Simulation summary

compound & case & method & remark & length of the shortest tungsten–fluorine bond [Å] & W-F bond length (max) [Å] & shortest W(adsorbate)–O(surface) bond length [Å] & maximum bond length r_max(W–O_surf) [Å] & height h above the top non-H atom of the adsorbate-free slab [Å] \\
\hline
bare monoclinic-phase HfO2 (-111) substrate & W atom (in F4W; bonded to 4 F, and to 2 O of the surface) of the adsorbed product of the step WF5* → WF4* + F* (earlier: WF6 dissociates at its bond to F), coverage 0.76 × 10¹⁴ cm⁻² & r2SCAN+rVV10 & the product may have lower forms & 1.84 & 2.25 & 1.68 & 1.85 & 1.8 \\